Calculated properties

the reaction HCl* + O* → OH* + Cl* on Al/Cu-terminated θ-CuAl2(101) was studied in r2SCAN+rVV10//rev-vdW-DF2 (remark: not checked against measurements), where its reaction energy (each species adsorbed separately) equals -1.12 eV.
2H-WSe2 (space group P63/mmc) with Cl replacing 2.08% of the Se atoms (6.7×10²⁰ cm⁻³) (layered bulk, ordered array of neutral dopants, undoped r2SCAN+rVV10 cell) was studied in r2SCAN on r2SCAN+rVV10 geometries (remark: not checked against measurements), where its change from spin-orbit coupling in the Fermi level's depth in the band (undoped host with as many electrons in rigid bands) equals -0.005 eV.
Within rev-vdW-DF2, an adatom of N on free-standing monolayer 1T-HfSe2 (remark: the same atoms are lower as another defect; such values missed their lab check) is found to have a transition level above valence band (+1/0) of 0.00 eV, a transition level below conduction band (+1/0) of 0.57 eV and a transition level relative to the vacuum level (+1/0) of -5.70 eV.
Within rev-vdW-DF2, an ordered monolayer of the carboxylic acid C19H38O2 (R-COOH → RCOO* + ½ H2, R = octadecyl) on (110) face of bare niobium (1-molecule cell, 4.34 molecules/nm²) (remark: this kind of calculation missed its lab check; such tilts were far too large; a carboxylate has bent over, and binds through its carbon too) is found to have a tilt of the tails from the surface normal of 37 degrees.
Within GGA-PBEsol, interfacial Mn at coincident Mo(110)/Ti(0001) (1.05 nm² of interface per solute atom, supercell with 15:14 surface cells, rotation angle 0.4°, in-plane strains in Ti of 1.4% and -0.6%) (remark: the same calculation in r2SCAN missed its lab check; an idealized interface, with no sites tried inside the Ti; the partner has distorted) is found to have a Rice-Wang change in the work of separation per solute atom (negative if embrittling) (solute on the Ti fracture surface) of 2.34 eV.
The etch step (*O)3Si(OH) + HCl(g) + H2O(g) → (*O)3SiCl + H2O(g) + H2O(g) (HCl replacing OH, with H2O as the proton's relay) on α-cristobalite SiO2(101) with 4.9 single Si-OH groups per nm² (lateral cell area of 1.63 nm²) was studied in r2SCAN+rVV10 (remark: a proton is already shared or passed in the adsorbed state), where its zero-point correction to the co-adsorption energy of both molecules before reaction equals 0.25 eV.
Within harmonic transition-state theory on optB88-vdW//rev-vdW-DF2, the reaction TiCpCl3* + Si* → TiCpCl2* + SiCl* on Si-terminated TiSi(210) (axes b < c < a) (remark: the same calculation in rev-vdW-DF2 missed its lab check on barriers; the saddle is only one stage's, and another may be higher; DFT didn't follow the whole path) is found to have a log10 of the forward rate constant in s⁻¹ (200 °C, per site at unit coverages) of 5.6, a log10 of the forward rate constant in s⁻¹ (300 °C, per site at unit coverages) of 6.7, a log10 of the forward rate constant in s⁻¹ (400 °C, per site at unit coverages) of 7.6 and a log10 of the backward rate constant in s⁻¹ (300 °C, per site at unit coverages) of 5.1.
Within r2SCAN on r2SCAN+rVV10 geometries, a Cl atom (in Cl2HSi; bonded to Si; one of 2 alike) of reacted SiH2Cl2 (split into Cl2H2OSi (with OH from the slab, with no bond to the surface) and H (on Ge)) on OH/H-terminated Ge(100)-(2×1) (one of each per dimer, all OH on the same side of the dimer row) (at a coverage of 0.78/nm²) (remark: other products may be lower) is found to have a Bader charge of Cl (ground state) of -0.76 e, a Bader charge of Cl (with the core hole, counting its charge) of 0.03 e and an adsorbate's gain of Bader electrons with the core hole (which overstates the charge transfer) of 0.10.
a freestanding (0001)-oriented film of wurtzite ZnO (P63mc, 7 cation layers thick) (2×2 supercell, 2 × (OH⁻ on the +P face, H⁺ on the −P face), 1 Be_Zn per 36 Å² cell in the middle layers) was studied in r2SCAN+rVV10 (remark: not checked against measurements), where its mean change on doping in the bond vectors of cation layer 1 (counted from the polarization's positive face) equals 0.01 Å, its mean change on doping in the bond vectors of cation layer 2 (counted from the polarization's positive face) equals 0.03 Å, its mean change on doping in the bond vectors of cation layer 3 (counted from the polarization's positive face) equals 0.07 Å, its mean change on doping in the bond vectors of cation layer 4 (counted from the polarization's positive face) equals 0.16 Å, its mean change on doping in the bond vectors of cation layer 5 (counted from the polarization's positive face) equals 0.09 Å and its mean change on doping in the bond vectors of cation layer 6 (counted from the polarization's positive face) equals 0.03 Å.
Within r2SCAN+rVV10, a shorted capacitor of polar (Pca21) HfO2 (001) between Cu(111) electrodes (8 cation planes thick, fcc Cu strained to fit the film, abrupt single-domain model, polarization counted from cubic fluorite) (remark: not checked against measurements; the electrode is strained by up to 5.3%) is found to have an out-of-plane electric field in the film (negative if it opposes the polarization) of 3.4 MV/cm.
An unsupported (0001) film with a thickness of 3.92 nm, made of ditantalum nitride (Ta2N) in P-3m1 (24 atomic planes, Ta termination top and bottom, bulk-truncated d_12(Ta–N) = 1.26 Å, 300 K, I ∥ [1-100]) was studied in PBEsol on rescaled r2SCAN geometries (remark: not checked against measurements), where its ballistic conductance per width (Fermi level shifted by -0.2 eV) equals 30.9 G₀/nm, its ballistic conductance per width (Fermi level shifted by -0.1 eV) equals 26.7 G₀/nm, its ballistic conductance per width (Fermi level shifted by +0.1 eV) equals 28.9 G₀/nm and its ballistic conductance per width (Fermi level shifted by +0.2 eV) equals 29.7 G₀/nm.
Within rev-vdW-DF2//r2SCAN+rVV10, the reaction OH* + NH3 → NH2* + H2O (surface group's replacement) on amorphous InGaZnO4 surface with 6.9 OH groups per square nanometer (periodic cell with a 1.16 nm² cross section) (remark: not checked against measurements; a higher saddle may lie on the way; one patch of a glass that a learned potential made; the barrier may be largely the molecule's release from another site) is found to have an activation barrier (from the adsorbed state) of 0.77 eV, a transition-state energy (relative to the separated reactants) of -0.16 eV, a reverse barrier (from the adsorbed products) of 0.54 eV and an overall barrier (largest rise from any state to a later one, desorption included) of 1.20 eV.
An unsupported (10-11) film with a thickness of 0.74 nm, made of vanadium disilicide (VSi2) in P6222 (atomic layers: 16, termination: Si on both faces, as-cut spacing to next Si layer: 0.60 Å, temperature: 300 K, transport direction: [11-2-3]) was studied in PBEsol on rescaled r2SCAN geometries (remark: not checked against measurements; functionals differ widely on its moments), where its ballistic conductance per width (Fermi level shifted by -0.2 eV) equals 2.73 G₀/nm, its ballistic conductance per width (Fermi level shifted by -0.1 eV) equals 2.69 G₀/nm, its ballistic conductance per width (Fermi level shifted by +0.1 eV) equals 2.07 G₀/nm and its ballistic conductance per width (Fermi level shifted by +0.2 eV) equals 2.20 G₀/nm.
Within r²SCAN, a Ga atom (bonded to 4 O; 1.63 Å from the defect) at an O vacancy (charge +2; the missing O was bonded to 3 Ga; nearest metals Ga at 1.6 Å, Ga at 2.5 Å, Ga at 2.7 Å, Ga at 3.2 Å and Ga at 3.3 Å) in amorphous Ga2O3 (remark: not checked against measurements; a learned potential made the glass; without the cell's charged background, about 0.2 eV higher per unit of positive charge; with the core hole its sign may differ) is found to have an initial-state Ga 1s binding-energy shift (relative to its element's mean in the defect-free film) of 0.74 eV and an initial-state Ga 1s binding-energy shift (relative to the same atom without the defect) of 0.69 eV.
Within r²SCAN, an O atom (bonded to 1 In and 2 Ga; 2.30 Å from the defect) at interstitial H (charge +1; as a hydroxyl; nearest metals Ga at 2.4 Å, In at 2.5 Å, Ga at 2.5 Å, Ga at 2.8 Å and Ga at 3.0 Å) in non-crystalline In–Ga–Zn oxide with [In]:[Ga]:[Zn] = 2:3:1 (remark: not checked against measurements; a learned potential made the glass; includes a lasting rearrangement of the glass; without the cell's charged background, about 0.2 eV higher per unit of positive charge; with the core hole its sign may differ) is found to have an initial-state O 1s binding-energy shift (relative to its element's mean in the defect-free film) of -0.33 eV and an initial-state O 1s binding-energy shift (relative to the same atom without the defect) of -0.06 eV.
Within harmonic transition-state theory on RPBE//rev-vdW-DF2, the reaction Ir(C2H4)2(acac)* → Ir(C2H4)(acac)* + C2H4* on Ir(111) precovered with 6.2 CH3 per nm² (1.61 nm² cell, acac: acetylacetonate) (remark: a lower path may have been missed; no saddle was found on the path; may be too fast, as any rise to the separated fragments isn't counted; the reactant is unbound in this method, so this means little) is found to have a log10 of the forward rate constant in s⁻¹ (200 °C) of -35.1, a log10 of the forward rate constant in s⁻¹ (300 °C) of -26.6 and a log10 of the forward rate constant in s⁻¹ (400 °C) of -20.7.
An O vacancy with added F (charge +1; 0.9 Å into the amorphous Al2O3 from the interface; nearest its centre are F at 0.0 Å, Al at 1.8 Å and Ga at 1.9 Å) in a stack of amorphous Al2O3 film on amorphous InGaZnO4 was studied in PBEsol on HSE06 geometries (remark: atoms' shifts narrowly missed their lab check; one small model of the interface; includes a wider rearrangement of the stack; atoms move off their sites), where its initial-state Al 2p binding-energy shift caused by the defect (one atom 1.8 Å from the defect's centre) equals 0.77 eV, its initial-state Ga 2p binding-energy shift caused by the defect (one atom 1.9 Å from the defect's centre) equals 0.35 eV, its initial-state O 1s binding-energy shift caused by the defect (one atom 2.5 Å from the defect's centre) equals 0.20 eV, its initial-state O 1s binding-energy shift caused by the defect (one atom 2.7 Å from the defect's centre) equals 0.37 eV, its initial-state O 1s binding-energy shift caused by the defect (one atom 2.8 Å from the defect's centre) equals 1.41 eV and its initial-state O 1s binding-energy shift caused by the defect (one atom 2.9 Å from the defect's centre) equals 0.00 eV.
Within rev-vdW-DF2, H atom transfer from adsorbed CH3CH2C to the Al-terminated Ni2Al3(10-11) surface, leaving CH3CHC* (remark: not checked against measurements) is found to have a reaction energy (each species adsorbed separately) of 0.30 eV.
rutile TiO2 with 1 P for Ti and 1 N for O in 16 formula units (lowest arrangement found, stress-free, space group Cm, the ideal rutile cell's axes a ≤ b) was studied in GGA-PBEsol (remark: not checked against measurements; the rutile cell is partly reconstructed; the rutile cell can't hold a distortion that may lower it), where its lattice constant a equals 4.609 Å, its lattice constant b equals 4.662 Å, its lattice constant c equals 2.942 Å, its volume per formula unit equals 31.60 Å³ and its largest deviation of a cell angle from 90° equals 0.1 degrees.
Within r2SCAN+rVV10 on r2SCAN geometries, an extra Ca atom in amorphous In2O3 (charge +2, Fermi level at mid-gap, mean over cells' lowest sites) (remark: not checked against measurements; a learned potential made the glass) is found to have a solution energy (against bulk Ca) of -5.93 eV and a solution energy (against a free Ca atom) of -8.17 eV.
One Br atom captured by the N monovacancy in tantalum mononitride (TaN) in P-62m (Br coordination: 5 Ta + 6 N) was studied in RPBE on rescaled r2SCAN geometries (remark: not checked against measurements; the small cell strains the interstitial, raising its energy), where its binding energy of interstitial Br to the vacancy (positive if they attract, without zero-point energy) equals 3.24 eV and its binding energy of interstitial Br to the vacancy (positive if they attract, with zero-point energy from r2SCAN) equals 3.24 eV.
SiCl3I/CoSi2(110) with mixed Co/Si termination was studied in rev-vdW-DF2 (remark: this method missed its lab check), where its adsorption energy (negative if bound) equals -0.71 eV and its formation energy (against HCl(g), SiH4(g), HI(g) and H2(g)) equals -3.71 eV.
Within r2SCAN-D4//ωB97X-D3(BJ), the gas-phase dissociative ionization e⁻ + Cu(nacnac)(NCMe) → Cu(nacnac) + MeCN⁺ + 2 e⁻ (NCMe: acetonitrile, nacnac: N,N'-dimethyl-2,4-pentanediiminato) (remark: not checked against measurements) is found to have a thermochemical threshold energy at 0 K of 12.97 eV.
Within optB88-vdW on rev-vdW-DF2 geometries, an ordered monolayer of the phosphonic acid C11H25O4P (R-PO(OH)2 → RPO3H* + ½ H2, R = 11-hydroxyundecyl) on bare RuAl(110) (3.99 molecules per nm², 1 per cell) (remark: not checked against measurements; r2SCAN+rVV10's magnetism here may be an artefact; noisy by about 0.05 eV) is found to have a work function of the uncoated surface of 4.91 eV.